Calculated properties

free pair of neutral oxygen and sodium atoms, collision treated classically, repulsive wall only, lowest state found, as a function of relative translational energy / scalar-relativistic LDA (remark: not checked against measurements) / diffusion cross-section Q⁽¹⁾ at E = 100 eV: 1.62 Å² / diffusion cross-section Q⁽¹⁾ at E = 300 eV: 0.859 Å² / diffusion cross-section Q⁽¹⁾ at E = 1000 eV: 0.377 Å² / diffusion cross-section Q⁽¹⁾ at E = 3000 eV: 0.140 Å²
bare TiN(100), reaction Ru(tmm)(CO)3 → Ru(tmm)(CO)2* + CO* (Ru(tmm)(CO)3 = tricarbonyl(trimethylenemethane)ruthenium) at a full inhibitor layer of pyridine (bound by pyridine → C5H4N* + ½ H2; 4.5 per nm²), less one molecule per cell,, 1.78 nm² cell / rev-vdW-DF2//r²SCAN+rVV10 (remark: not checked against measurements) / ΔETS (vs. separated reactants): 1.56 eV / activation barrier from the adsorbed state: 1.95 eV / transition-state energy difference between the inhibited and uninhibited surfaces (inhibited − uninhibited, each at its best site): 1.85 eV / reaction energy to the adsorbed products, relative to the separated reactants: 0.47 eV
amorphous 3:1:2 indium-gallium-zinc oxide, O atom (bonded to 2 Ga and 2 Zn at 1.89 to 2.01 Å), quenched structure 1, no defects / r²SCAN with semicore states (remark: such values missed their lab check; a learned potential made the glass) / ¹⁷O quadrupolar coupling constant C_Q: 2.32 MHz
the gas-phase dissociative electron attachment e⁻ + Ru(C2H4)(CO)4 → Ru(C2H4)(CO)3⁻ + CO / ωB97M-V//ωB97X-D3(BJ) (remark: not checked against measurements) / 0 K thermochemical threshold energy: -0.12 eV
Pca2₁ ZrO2 with 6.25% Ti on the cation sites, (111) thin film, in-plane biaxial strain +1%, one Zr30Ti2O64 quasirandom supercell, homogeneous ferroelectric switching along the polar/spacer layer-exchange path / DFT-PBEsol (remark: the same calculation in r2SCAN+rVV10 missed its lab check; real films switch at far lower fields) / Ec (intrinsic, max. path slope, forward): 8.8 MV/cm / homogeneous-switching coercive field from the path's steepest slope, backward: 8.5 MV/cm
Al3Ni5 (space group #65), with b the longer of the a and b axes / DFT-PBEsol (remark: not checked against measurements) / a-axis ρ₀λ figure of merit in the constant-mean-free-path approximation: 11.0 ×10⁻¹⁶ Ω m² / ρ₀λ product along b (constant mean free path approximation): 17.3 ×10⁻¹⁶ Ω m² / ρ₀λ product along c (constant mean free path approximation): 10.8 ×10⁻¹⁶ Ω m² / (ρ₀λ)_avg, average over transport directions, constant mean free path: 12.4 ×10⁻¹⁶ Ω m²
pristine Cu(111), reaction [C5HF6O2]* + Hf(NMe2)4 → NMe2* + [C5HF6O2]Hf(NMe2)3* (Hf(NMe2)4 = tetrakis(dimethylamido)hafnium) at a full inhibitor layer of hexafluoroacetylacetone (enol) (bound by Hhfac → C5HO2F6* + ½ H2; 2.7 per nm²), less one molecule per cell,, surface cell area 1.48 nm² / r²SCAN+rVV10 (remark: not checked against measurements) / reaction energy to the adsorbed products, relative to the separated reactants: -1.24 eV
HfCp(NMe2)3 adsorbed on amorphous SiO2 with 4.1 OH per nm², coverage 0.69 per nm², reacted: HfC11H24N3 (with H from the surface, on O) / rev-vdW-DF2//r²SCAN+rVV10 (remark: the same calculation in r2SCAN+rVV10 missed its lab check; one small patch, and a learned potential made the glass; the surface is metastable, as it has a lower form; other products may be lower) / reactive adsorption energy relative to the gas-phase molecule (negative = exothermic): -2.38 eV
O vacancy near the interface of m-HfO2(001) on a-SiO2, 3.5 Å into the amorphous SiO2 from interface 2, at a site bonded to 2 Si, Fermi level at the VBM of monoclinic HfO2, against O2 molecules / DFT (r2SCAN) (remark: one site in one model; includes a wider rearrangement of the stack; not checked against measurements) / E^f (q = +2): 2.68 eV
AsGa (space group #216), ordered substitutional alloy with Sb occupying 1/4 of the As sites, cell formula Ga4As3Sb, SG P-43m, charge 0, shear plane (111), shear direction [11-2], other σij = 0 / DFT (r2SCAN) / strain perpendicular to the slip plane at a shear strain of 42%: -1.3 %
SiC (polytype 3C, space group F-43m, dopant B, Si-site dopant occupancy 3.7%, concentration 1.8×10²¹ cm⁻³), neutral dopants arranged periodically, fixed undoped r2SCAN cell, without spin-orbit interaction / HSE06 on r²SCAN geometries (remark: this method missed its lab check) / theoretical dopant-induced band-gap change ΔEg between host-derived band edges: -0.092 eV
interstitial O atom at the 48.9° asymmetric Σ51 grain boundary (1 -4 0)/(-10 -2 7) of bcc Mo, site 1 of 121, sorted from most to least stable with an ML potential, 0.81 solute atoms nm⁻² / PBEsol + Landauer transport (remark: the same calculation in r2SCAN missed its lab check on pure metals' clean boundaries) / additional specific resistance due to the solute: 0.044 fΩ m² / specific resistance: 1.03 fΩ m² / mean electron reflectivity seen from the (1 -4 0) grain: 57.3 % / mean electron reflectivity seen from the (-10 -2 7) grain: 55.2 % / Landauer G/A: 0.5482 ×10¹⁵ S/m²
dissociation of COH* into CO* and H* on N-terminated ε-TaN(10-11) / harmonic transition-state theory on rev-vdW-DF2 (remark: this method missed its lab check on barriers) / base-10 logarithm of the forward reaction rate constant in s⁻¹ at 200 °C: 8.7 / base-10 logarithm of the forward reaction rate constant in s⁻¹ at 300 °C: 9.5 / base-10 logarithm of the forward reaction rate constant in s⁻¹ at 400 °C: 10.0 / log10 of the site-normalized backward rate constant in s⁻¹ at unit coverages, 300 °C: -0.4
an extra O atom in amorphous MoN, in one cell, at the highest saddle of the easiest endless path, with nearby atoms Mo 1.99, Mo 2.11, Mo 2.12, Mo 2.17 Å away, without zero-point energy / DFT (r2SCAN) (remark: not checked against measurements; a most stable site has a host atom moved to another place, and a lower one may have been missed; an unconverged hop may be higher; for H in metallic glasses such barriers are mostly above the measured ones; a learned potential made the glass) / activation energy for diffusion: 2.55 eV
low-k organosilicate glass (SiCOH) with a 1:1 CH3:Si ratio (Si22C22O33H66 supercell), reaction Si-CH3 + HF → Si-F + CH4 of one molecule with one Si-CH3 bond, lowest value found among bonds of this type / r²SCAN+rVV10 (remark: this method missed its lab check on reaction energies; the glass is a bond-switching model) / net reaction energy (zero at infinitely separated molecule and glass, byproduct evolved as free gas, exothermic negative): -1.73 eV
pristine W(110), reaction Hf(MeCp)2Me(OMe) → C14H19HfO* + H* (by C-H scission; Hf(MeCp)2Me(OMe) = methoxo(methyl)bis(methylcyclopentadienyl)hafnium) at a full inhibitor layer of 3-hexyne (bound by hexyne → C6H9* + ½ H2; 3.4 per nm²), less one molecule per cell,, supercell area 1.48 nm², p_gas = 10 Pa / transition-state theory on r²SCAN+rVV10 (remark: not checked against measurements; an unconfirmed saddle; with estimated vibrations) / Arrhenius activation energy Ea with the adsorbed state as initial state, T = 250 °C: 0.82 eV / lg(A/s⁻¹) for the forward reaction of the adsorbed reactant, T = 250 °C: 10.7 / log10 of the first-order rate constant for reaction of the adsorbed species, in s⁻¹, at 250 °C: 2.8 / common logarithm of the rate coefficient for the reverse process (per second) at 250 °C: 2.4 / log10 of the reactive sticking probability at 250 °C: -7.7
amorphous 10:1:1 indium-gallium-zinc oxide, O atom (bonded to 3 In and 1 Zn; 3.42 Å from the defect) at an O vacancy (charge 0; the missing O was bonded to 3 In; nearest metals In at 1.5 Å, In at 1.9 Å, In at 2.6 Å, In at 3.0 Å and In at 3.5 Å) / DFT (r2SCAN) (remark: not checked against measurements; a learned potential made the glass; with the core hole its sign may differ) / O 1s BE shift (initial state only) vs. mean O BE of the defect-free film: 0.29 eV / initial-state contribution to the O 1s binding energy shift, referenced to the same atom with no defect present: -0.26 eV
Si2Zr (space group #63), one H atom captured by the Si monovacancy, symmetry-distinct Si site of lowest energy, 2 H–Zr and 2 H–Si contacts / RPBE on rescaled r²SCAN geometries (remark: not checked against measurements) / interstitial H–vacancy binding energy without zero-point correction (positive = attractive): 0.95 eV / zero-point-corrected vacancy binding energy E_bind of interstitial H (ZPE from r2SCAN, positive when binding is favorable): 0.99 eV
free pair of neutral rhodium and lutetium atoms, lowest state found, head-on (180° c.m. scattering), c.m. energies / scalar-relativistic CCSD(T) (remark: not checked against measurements; less sure, as one determinant describes the pair poorly) / distance of closest approach at 1 eV: 1.683 angstrom / distance of closest approach at 3 eV: 1.637 angstrom / distance of closest approach at 10 eV: 1.527 angstrom / distance of closest approach at 30 eV: 1.365 angstrom / distance of closest approach at 100 eV: 1.143 angstrom / distance of closest approach at 300 eV: 0.932 angstrom
SiGe (F-43m) with Tl on 3.12% of the Si sites (7.3×10²⁰ cm⁻³), ordered alloy, periodic array of neutral dopants, at the undoped r2SCAN lattice, no spin-orbit coupling / LAK on r²SCAN geometries (remark: the same calculation in HSE06 missed its lab check; the mass is rough, as the band is strongly mixed) / hole optical effective mass: 0.350 m_e / intraband plasma frequency: 1.70 eV
CoSi2 (space group #225), unsupported (111) film with a thickness of 1.23 nm, made, 12-atomic-layer slab, Si-terminated on both sides, unrelaxed spacing of 0.77 Å to the subsurface Co layer, ordered N adlayer of 8.2 atoms/nm² on the top surface / RPBE on rescaled r²SCAN geometries (remark: this method missed its lab check on elements' work functions) / mean work function φ (upper and lower surfaces): 5.21 eV
rock salt NZr (space group #225) / TASK (remark: not checked against measurements) / Fermi surface area (both spin channels included): 45.7 Å⁻² / average Fermi velocity: 11.4 ×10⁵ m/s / N(EF): 0.308 states/(eV atom)
substrate-free ZrO2 film 8 cation layers thick, cut parallel to the (101) plane of the tetragonal P42/nmc crystal, planes indexed in a 3.6 Å × 3.6 Å × 5.2 Å cell, no surface passivation, after in-plane cell relaxation, using pre-relaxation areas / r²SCAN+rVV10 (remark: not checked against measurements) / specific surface energy (mean of both faces): 1.37 J m-2 / total energy relative to the bulk m-phase (P21/c): 303.8 meV per cation / total energy of the corresponding bulk phase relative to the bulk m-phase (P21/c): 60.9 meV per cation / magnitude of the vacuum-level offset between the two faces: 0.01 eV
freestanding (01-12)-oriented α-Al2O3 (corundum structure, R-3c) film 8 cation layers thick, 1 adsorbed NH3 per face per 24 Å² surface unit cell, indices based on a 4.8 × 4.8 × 13.0 Å unit cell / r²SCAN+rVV10 (remark: not checked against measurements) / layer-averaged bond length for cation layer 1 (layer 1 outermost, both faces averaged): 1.882 angstrom / layer-averaged bond length for cation layer 2 (layer 1 outermost, both faces averaged): 1.908 angstrom / layer-averaged bond length for cation layer 3 (layer 1 outermost, both faces averaged): 1.894 angstrom / layer-averaged bond length for cation layer 4 (layer 1 outermost, both faces averaged): 1.899 angstrom
splitting of surface-bound MoCl5 into adsorbed MoCl4 and one chlorine adatom on the silicon-terminated (112) face of tetragonal MoSi2 precovered with 7.3 hydrogen atoms per square nanometer, supercell area of 1.24 nm² / harmonic transition-state theory on optB88-vdW//rev-vdW-DF2 (remark: the same calculation in rev-vdW-DF2 missed its lab check on clean surfaces' barriers; the surface itself rearranges; the layer rearranges into a higher form than its reference, and a lower one may exist; may be too fast, as any rise to the separated fragments isn't counted) / log10 of the reactive sticking coefficient at 300 °C, neglecting site blocking by the layer: 0.0
single iron adatom on suspended monolayer GaS without defects, initial adsorption site, periodic layer of 64 atoms per supercell / r²SCAN+rVV10 / absolute HOMO level on the vacuum scale, atom side: -4.15 eV / ε_LUMO relative to E_vac on the atom's side: -3.66 eV
gas-phase dissociative ionization e⁻ + Rh(CO)(CNMe) → Rh(CNMe) + CO⁺ + 2 e⁻, CNMe: methyl isocyanide / B2GP-PLYP-D3(BJ)//ωB97X-D3(BJ) (remark: not checked against measurements) / 0 K thermochemical threshold energy: 15.98 eV
Br3GaLa3 (space group #221), crystal structure from r2SCAN / r²SCAN + spin-orbit coupling + Boltzmann transport with a constant mean free path (remark: the same calculation in r2SCAN missed its lab check; without dispersion, so weakly bound layers or chains may lie too far apart) / initial slope dρ_H/dB of the ordinary Hall resistivity at 295 K (negative if electron-like): -10.9 ×10⁻¹⁰ m³/C
β-Si3N4(0001) with 6.0 NH2 and 6.0 NH per nm², reaction N-H* + SiH4 → N-SiH3* + H2 (first ligand exchange), 1.50 nm² cell / RPBE//r²SCAN+rVV10 (remark: r2SCAN+rVV10 missed its lab check on barriers) / activation energy from the adsorbed state: 1.62 eV / relative energy of the transition state (zero = separated reactants): 1.83 eV / backward barrier from the adsorbed products: 1.98 eV / ΔE‡_overall, largest rise from any state to a subsequent one, desorption step included: 1.83 eV
rutile F2Mg (space group #136), Fe_Mg / hybrid DFT (HSE06) (remark: this method missed its lab check on levels) / PL band width W(300 K) for electron capture by the +1 state: 0.88 eV
amorphous 1:3:6 indium-gallium-zinc oxide, Ga atom (bonded to 4 O; 3.73 Å from the defect) at an O vacancy holding two H (charge 0; as two H on metals; the missing O was bonded to 1 Ga and 3 Zn; nearest metals Zn at 2.0 Å, Zn at 2.1 Å, Ga at 2.6 Å, Zn at 2.8 Å and Zn at 3.3 Å) / LAK on r²SCAN geometries (remark: such values missed their lab check; a learned potential made the glass) / ⁷¹Ga quadrupole coupling constant (C_Q): 8.9 MHz
a single Ru adatom on Ru(0001) with a quarter monolayer of C / r²SCAN+rVV10 (remark: not checked against measurements; a lower route may have been missed; the adatom is metastable, as it's lower once it enters or rearranges the surface; it may sink or react before it hops; the added element's arrangement is assumed) / adatom migration barrier for hopping in the most favourable direction: 1.012 eV